DFT results

With r²SCAN+rVV10, we obtain for ScCCl (C2/m, #12) a ΔE$_{f}$ of -1.44 eV atom⁻¹.
Calculations on Be$_{3}$MgBa$_{2}$P$_{4}$ (C222, #21) with r²SCAN+rVV10 yield a ΔE$_{f}$ of -0.89 eV atom⁻¹.
With r²SCAN0, we obtain for α-quartz SiO$_{2}$ (P3$_{2}$21, #154) a ΔE$_{f}$ of -3.10 eV atom⁻¹. In the lab, it shows a formation enthalpy of -910.9 kJ/mol (low quartz (α-quartz), 298 K).
With r²SCAN+rVV10, we obtain for Au$_{2}$CuRb$_{3}$S$_{3}$ (P2$_{1}$/m, #11) a ΔE$_{f}$ of -0.82 eV atom⁻¹.
With r²SCAN+rVV10, we obtain for Pd$_{2}$NaKS$_{4}$ (C2/m, #12) a ΔE$_{f}$ of -0.76 eV atom⁻¹.
With DFT-r2SCAN, we obtain for PbSb$_{2}$Te$_{4}$ (R$\bar{3}$m, #166) a ΔE$_{f}$ of -0.23 eV atom⁻¹.
With DFT-r2SCAN, we obtain for In$_{4}$Co$_{2}$Lu$_{3}$ (P$\bar{6}$, #174) a ΔE$_{f}$ of -0.39 eV atom⁻¹.
With DFT-PBE, we obtain for CsCaIBr2 (P4/mmm) a ΔE$_{f}$ of -1.86 eV atom⁻¹.
Calculations on Bi2CoFeO6 (I4mm) with PBE+U yield a ΔE$_{f}$ of -1.45 eV atom⁻¹.
With DFT-r2SCAN, we obtain for Mn$_{6}$BiO$_{8}$ (Fm$\bar{3}$m, #225) a ΔE$_{f}$ of -1.59 eV atom⁻¹.
Calculations on CrNdGe$_{3}$ (P6$_{3}$/mmc, #194) with DFT-PBE yield a ΔE$_{f}$ of -0.38 eV atom⁻¹.
With r²SCAN+rVV10, we obtain for BiTlSe$_{2}$ (P6$_{3}$/mmc, #194) a ΔE$_{f}$ of -0.50 eV atom⁻¹.
With DFT-r2SCAN, we obtain for CaIrO3-type CoNaF$_{3}$ a ΔE$_{f}$ of -2.54 eV atom⁻¹.
With DFT-PBE, we obtain for MgY$_{3}$H$_{4}$ (P$\bar{3}$m1, #164) a ΔE$_{f}$ of -0.50 eV atom⁻¹.
Calculations on Ti$_{7}$B$_{10}$N$_{2}$ (R$\bar{3}$m, #166) with DFT-PBE yield a ΔE$_{f}$ of -1.19 eV atom⁻¹.
With r²SCAN+U, we obtain for Sr3Ti2Tc2O11 (Cmm2) a ΔE$_{f}$ of -2.88 eV atom⁻¹.
Calculations on GaScCl$_{2}$F$_{4}$ (P1, #1) (ISPIN = 1) with r²SCAN+U yield a ΔE$_{f}$ of -2.96 eV atom⁻¹.
Calculations on Sr2CoFeO6 (R-3m) with DFT-r2SCAN yield a ΔE$_{f}$ of -2.16 eV atom⁻¹.
Calculations on TlZn$_{4}$As$_{3}$ (Amm2, #38) with DFT-r2SCAN yield a ΔE$_{f}$ of -0.17 eV atom⁻¹.
With DFT-r2SCAN, we obtain for Ag$_{2}$HF$_{7}$ (C2, #5) a ΔE$_{f}$ of -1.21 eV atom⁻¹.
With DFT-PBEsol, we obtain for AlLa$_{2}$Ge$_{2}$ (Immm, #71) a ΔE$_{f}$ of -0.74 eV atom⁻¹.
With HSEsol, we obtain for BaLiBr$_{3}$ (Pnma, #62) a ΔE$_{f}$ of -2.14 eV atom⁻¹.
Calculations on PtSeS (P3m1, #156) with r²SCAN+D4 yield a ΔE$_{f}$ of -0.44 eV atom⁻¹.
Calculations on CdAu2Se2 (C222) with r²SCAN+rVV10 yield a ΔE$_{f}$ of -0.19 eV atom⁻¹.